Crystal, System, Functional, Remark, Energy of the initial state relative to the neutral passivated site alone and H2O in the gas [eV]
interface between SiO₂ and Si(001), "Si dangling bond (backed by three Si, a centre of the Pb family) near the interface, 0.9 Å into the Si from interface 1, total charge 0, reaction: Si-F + H2O → Si-OH + HF", HSE06, one path at one site in one model; the reactants have a lower arrangement; not checked against measurements, 0.48